First-principles data

When monoclinic Fe4Pt3Pd2 in C2/m is calculated with EAM (force field), the lowest optical phonon at the zone centre (negative if imaginary) is 66.60 cm⁻¹.
When trigonal TaNi2P2 in P-3m1 is calculated with PBEsol, the lowest optical phonon at the zone centre (negative if imaginary) is 145.3 cm⁻¹.
We ran MACE-MPA-0 (machine-learned potential) on Sc4HfN4 in R-3m and found that its lowest optical phonon at the zone centre (negative if imaginary) is 100.8 cm⁻¹.
We ran MACE-MPA-0 (machine-learned potential) on hexagonal VNiGa in P6_3/mmc and found that its lowest optical phonon at the zone centre (negative if imaginary) is 58.14 cm⁻¹.